First-principles data

HSE06 run on MgC2 in P42/mnm finished: calculated band gap = 3.73 eV
rev-vdW-DF2 run on PtPd2Cs2Se4 in Fmmm, +0.75% biaxial strain parallel to (010) finished: calculated band gap = 0.99 eV